Simulation summary

According to PBEsol, Mg₆ZnAl [Amm2] has a mean atomic volume of 20.2 A^3/atom. According to r²SCAN, NpNi₂Si₂ [I4/mmm] (remark: not the ground state) has a mean atomic volume of 14.9 A^3/atom. According to LDA, ScHfIrCo [F-43m] (+1% (110) biaxial strain) has a mean atomic volume of 15.6 A^3/atom. At the r²SCAN level, Ta2P3 [C2/m] shows a mean atomic volume of 17.6 A^3/atom.